First-principles data

According to rVV10, Ge2Y2Te5 (P-3m1) (remark: without LO-TO splitting) has a highest-frequency Γ mode without LO–TO splitting of 181 cm⁻¹.

According to PBEsol, zinc-blende ZnS (+2.4% (001) biaxial strain, out-of-plane dimension fixed) has a computed electronic band gap of 1.8 eV. Experimentally, unstrained ZnS (zincblende, F-43m) has a band gap of 3.66 eV (300 K, direct).

According to PBEsol, orthorhombic TiPdSi2 (#31) (ε_[001] = +1%, uniaxial) has a computed electronic band gap of 0.0 eV.

According to MACE-MPA-0 (machine-learned potential), TaNbP2 (P3m1) has a minimum optical phonon frequency ω_min at the Γ point (imaginary modes negative) of 40.66 cm⁻¹.

At the r2SCAN+rVV10 level, rhombohedral La2Se3 (#166) shows a volume per atom of 33 Å3/atom.

At the optB88-vdW level, orthorhombic Ti5Nb (#47) (-1.2% isotropic strain within the (010) plane) shows a volume per atom of 17 Å3/atom.

At the SevenNet-0 (machine-learned potential) level, hexagonal NdAuPb (#186) shows a volume per atom of 27 Å3/atom.

According to LDA, hexagonal ZrSe (#194) (lattice fixed to that of ZrTe) (remark: without LO-TO splitting) has a highest-frequency Γ mode without LO–TO splitting of 144 cm⁻¹.